At the ωB97X-D3(BJ) level, gaseous Pt(CH3)(cod)Cl (cod: 1,5-cyclooctadiene) shows a dipole moment of 6.58 D.

At the PBE0-D3(BJ) level, gaseous Hf(NEt2)4 shows a dipole moment of 0.55 D, an E_HOMO of -5.54 eV, a calculated HOMO-LUMO separation of 5.31 eV, a ZPE correction to the electronic energy of 1451.7 kJ/mol, a standard molar entropy at 298 K of 817 J/(mol K) and a harmonic frequency of the strongest IR band of 3123 1/cm.

According to scalar-relativistic r2SCAN, a free pair of neutral carbon and iodine atoms (μ < 0 if I is δ−, lowest-energy electronic solution found) has a dipole at 1.8 Å internuclear separation of 2.68 D and a dipole at 2 Å internuclear separation of 1.89 D.

According to scalar-relativistic r2SCAN, a free pair of neutral indium and lutetium atoms (μ < 0 if Lu is δ−, lowest-energy electronic solution found) has a dipole at 0.4 Å internuclear separation of -0.97 D, a dipole at 0.45 Å internuclear separation of 0.43 D, a dipole at 0.5 Å internuclear separation of 1.86 D, a dipole at 0.6 Å internuclear separation of -0.76 D, a dipole at 0.7 Å internuclear separation of 5.07 D and a dipole at 0.8 Å internuclear separation of 4.45 D.

According to PBE0-D3(BJ), gaseous YCl2(NCO) has a dipole moment of 0.60 D, an E_HOMO of -8.71 eV, a calculated HOMO-LUMO separation of 5.92 eV, a ZPE correction to the electronic energy of 39.3 kJ/mol, a standard molar entropy at 298 K of 386 J/(mol K) and a harmonic frequency of the strongest IR band of 2328 1/cm.

At the PBE0-D3(BJ) level, gaseous Ru(CO)4 shows a dipole moment of 1.16 D, an E_HOMO of -6.58 eV, a calculated HOMO-LUMO separation of 3.65 eV, a ZPE correction to the electronic energy of 86.7 kJ/mol, a standard molar entropy at 298 K of 408 J/(mol K) and a harmonic frequency of the strongest IR band of 2101 1/cm.

According to ωB97M-V without VV10//ωB97X-D3(BJ), gaseous Si(SH)4 (name: tetrakis(sulfanyl)silane) has a dipole moment of 0.01 D.

At the ωB97M-V without VV10//ωB97X-D3(BJ) level, gaseous TaOCl (name: chlorooxotantalum) (remark: a ground state's spin is unsure; spin-contaminated; lacks the spin-orbit correction) shows a dipole moment of 2.90 D.

According to PBE0-D3(BJ), gaseous Ge(OSiMe3)4 has a dipole moment of 0.01 D, an E_HOMO of -7.95 eV, a calculated HOMO-LUMO separation of 7.53 eV, a ZPE correction to the electronic energy of 1215.0 kJ/mol, a standard molar entropy at 298 K of 922 J/(mol K) and a harmonic frequency of the strongest IR band of 949 1/cm.

At the PBE0-D3(BJ) level, gaseous Zn(C2H5)Br shows an electric dipole moment of 2.59 D, an E_HOMO of -7.86 eV, a calculated HOMO/LUMO gap, ΔE(H-L) of 7.09 eV, a zero-point correction of 172.3 kJ/mol and a standard molar entropy at 298 K of 341 J/(mol K).

According to scalar-relativistic r2SCAN, a free pair of neutral beryllium and krypton atoms (μ < 0 if Kr is δ−, lowest-energy electronic solution found) has a dipole at 0.35 Å internuclear separation of -0.45 D, a dipole at 0.4 Å internuclear separation of -1.15 D, a dipole at 0.45 Å internuclear separation of -1.08 D, a dipole at 0.5 Å internuclear separation of -0.80 D, a dipole at 0.6 Å internuclear separation of -0.05 D and a dipole at 0.7 Å internuclear separation of 2.63 D.

According to scalar-relativistic r2SCAN, a free pair of neutral manganese and zirconium atoms (μ < 0 if Zr is δ−, lowest-energy electronic solution found) has a dipole at 0.6 Å internuclear separation of 0.68 D, a dipole at 0.7 Å internuclear separation of -0.10 D, a dipole at 0.8 Å internuclear separation of -0.35 D, a dipole at 0.9 Å internuclear separation of 0.30 D, a dipole at 1 Å internuclear separation of 0.82 D and a dipole at 1.1 Å internuclear separation of 1.20 D.

According to scalar-relativistic r2SCAN, a free pair of neutral boron and bismuth atoms (μ < 0 if Bi is δ−, lowest-energy electronic solution found) has a dipole at 1.1 Å internuclear separation of 1.35 D, a dipole at 1.2 Å internuclear separation of 1.30 D, a dipole at 1.3 Å internuclear separation of 1.13 D, a dipole at 1.4 Å internuclear separation of 0.95 D, a dipole at 1.5 Å internuclear separation of 0.79 D and a dipole at 1.6 Å internuclear separation of 0.70 D.

According to scalar-relativistic r2SCAN, a free pair of neutral silver and tin atoms (μ < 0 if Sn is δ−, lowest-energy electronic solution found) has a dipole at 0.8 Å internuclear separation of 1.19 D, a dipole at 0.9 Å internuclear separation of 0.28 D, a dipole at 1 Å internuclear separation of -0.12 D, a dipole at 1.1 Å internuclear separation of 0.12 D, a dipole at 1.2 Å internuclear separation of 0.79 D and a dipole at 1.3 Å internuclear separation of 0.53 D.

At the rev-vdW-DF2 level, gaseous Ga2(tBu)4(CH5N2)2 (CH5N2 has SMILES CN[NH-]) (from the crystal with space group P21/c, 4 formula units per primitive cell) shows a dipole moment of 0.00 D, an average gallium–carbon bond length of 2.035 angstrom and an average gallium–nitrogen bond length of 2.064 angstrom.

According to ωB97M-V without VV10//ωB97X-D3(BJ), gaseous CuF(dmap) (name: (1-dimethylamino-2-propoxo)fluorocopper) has a dipole moment of 5.27 D.

At the ωB97M-V without VV10//ωB97X-D3(BJ) level, gaseous Rh(thd) (name: (2,2,6,6-tetramethyl-3,5-heptanedionato)rhodium) (remark: a ground state's spin is unsure; spin-contaminated) shows a dipole moment of 0.46 D.

At the scalar-relativistic r2SCAN level, an isolated pair of neutral As and Zr atoms (lowest electronic state found, positive if the Zr end is positive) shows a dipole at 0.3 Å internuclear separation of -2.10 D, a dipole at 0.35 Å internuclear separation of -3.75 D, a dipole at 0.4 Å internuclear separation of 1.68 D, a dipole at 0.45 Å internuclear separation of 1.28 D, a dipole at 0.5 Å internuclear separation of 1.40 D and a dipole at 0.6 Å internuclear separation of 3.15 D.

According to ωB97X-D3(BJ), gaseous CH3CH2SCH3 has a dipole moment of 1.68 D.

At the scalar-relativistic r2SCAN level, a free pair of neutral beryllium and technetium atoms (μ < 0 if Tc is δ−, lowest-energy electronic solution found) shows a dipole at 0.1 Å internuclear separation of 1.10 D, a dipole at 0.125 Å internuclear separation of 1.06 D, a dipole at 0.15 Å internuclear separation of 1.02 D, a dipole at 0.2 Å internuclear separation of 1.03 D, a dipole at 0.25 Å internuclear separation of 1.13 D and a dipole at 0.3 Å internuclear separation of 1.09 D.

According to PBE0-D3(BJ), gaseous Al(allyl)Cl2 has a dipole moment of 2.66 D, an E_HOMO of -7.36 eV, a calculated HOMO-LUMO separation of 6.17 eV, a ZPE correction to the electronic energy of 192.5 kJ/mol, a standard molar entropy at 298 K of 382 J/(mol K) and a harmonic frequency of the strongest IR band of 639 1/cm.

At the PBE0-D3(BJ) level, gaseous W(OEt)6 shows a dipole moment of 1.43 D, an E_HOMO of -7.31 eV, a calculated HOMO-LUMO separation of 5.92 eV, a ZPE correction to the electronic energy of 1112.5 kJ/mol, a standard molar entropy at 298 K of 744 J/(mol K) and a harmonic frequency of the strongest IR band of 1143 1/cm.

At the PBE0-D3(BJ) level, gaseous AuCl(PEt3) shows a dipole moment of 9.04 D, an E_HOMO of -6.97 eV, a calculated HOMO-LUMO separation of 6.44 eV, a ZPE correction to the electronic energy of 531.2 kJ/mol, a standard molar entropy at 298 K of 497 J/(mol K) and a harmonic frequency of the strongest IR band of 3054 1/cm.

At the scalar-relativistic r2SCAN level, a free pair of neutral beryllium and aluminum atoms (μ < 0 if Al is δ−, lowest-energy electronic solution found) shows a dipole at 0.05 Å internuclear separation of -0.45 D, a dipole at 0.07 Å internuclear separation of -0.82 D, a dipole at 0.1 Å internuclear separation of -1.32 D, a dipole at 0.125 Å internuclear separation of -1.62 D, a dipole at 0.15 Å internuclear separation of -1.80 D and a dipole at 0.2 Å internuclear separation of -1.87 D.

According to ωB97X-D3(BJ), gaseous NiH2(CO)3 (remark: a species has a lower, rearranged form) has a dipole moment of 0.00 D.

According to ωB97X-D3(BJ), gaseous IrH(acac)(NH2)(CO)2 (acac: acetylacetonate) has a dipole moment of 1.61 D.

According to rev-vdW-DF2, gaseous Ga2(dmae)2(Me)4 (from the crystal with space group Pna21, hypothetical packing copied from the In analogue) has a dipole moment of 0.47 D, a harmonic wavenumber of the lowest-frequency vibrational mode of 18 1/cm, an average gallium–oxygen bond length of 2.022 angstrom, an average gallium–carbon bond length of 1.980 angstrom and an average gallium–nitrogen bond length of 2.523 angstrom.

At the ωB97X-D3(BJ) level, gaseous Rh(cyclo[C(CHCH3)CHCHCHCH])(chd) (chd: 1,3-cyclohexadiene) shows a dipole moment of 0.45 D.

At the scalar-relativistic r2SCAN level, a free pair of neutral sodium and chromium atoms (μ < 0 if Cr is δ−, lowest-energy electronic solution found) shows a dipole at 0.15 Å internuclear separation of -0.86 D, a dipole at 0.2 Å internuclear separation of -0.44 D, a dipole at 0.25 Å internuclear separation of -0.10 D, a dipole at 0.3 Å internuclear separation of -0.03 D, a dipole at 0.35 Å internuclear separation of 3.57 D and a dipole at 0.4 Å internuclear separation of 3.22 D.

At the PBE0-D3(BJ) level, gaseous Ti(NMe2)4(OH2) shows a dipole moment of 2.51 D, an E_HOMO of -5.97 eV, a calculated HOMO-LUMO separation of 5.35 eV, a ZPE correction to the electronic energy of 920.8 kJ/mol, a standard molar entropy at 298 K of 672 J/(mol K) and a harmonic frequency of the strongest IR band of 2969 1/cm.

At the ωB97X-D3(BJ) level, gaseous RuH2Cl2(CO)2 (remark: a species has a lower, rearranged form) shows a dipole moment of 1.78 D.

At the ωB97M-V without VV10//ωB97X-D3(BJ) level, gaseous Re(OMe) (name: methoxorhenium) shows a dipole moment of 1.09 D.